Calculated properties

We ran HSEsol on Pd4NiAgIn6 (I4/mmm, #139) and found that its cell volume per atom is 16.9 A^3/atom.
When In2GaBP4 (I-42m, #121) is calculated with r2SCAN, the cell volume per atom is 20.2 A^3/atom.
When PbSi4O9 (C2) is calculated with r2SCAN+rVV10, the cell volume per atom is 11.0 A^3/atom.
We ran PBEsol on Ta2NbC3 (I4/mmm) and found that its cell volume per atom is 11.0 A^3/atom.
We ran BEEF-vdW on Co3Pt5 (P4/mmm, #123) and found that its cell volume per atom is 14.3 A^3/atom.
When YRh3Si2 (P6/mmm, #191) is calculated with r2SCAN, the cell volume per atom is 15.9 A^3/atom.
We ran r2SCAN on Pb5Si4C3 (Pm) and found that its cell volume per atom is 23.1 A^3/atom.
We ran vdW-DF3-opt1 on Rb2NbSeCl5 (I4mm, #107) and found that its cell volume per atom is 27.3 A^3/atom.